{"compound": "HI adsorbed on Ru(0001) precovered with 1.9 (EtCp) per nm²", "system": "1.59 nm² cell", "method": "rev-vdW-DF2", "remark": "this method missed its lab check on clean surfaces", "adsorption energy (negative if bound) [eV]": -0.69}